First-principles data

Task: estimate the TM result for the (010) surface of In5PAs3Sb (space group Imm2) (8.7 Å film).
Answer: ionization energy 4.74 eV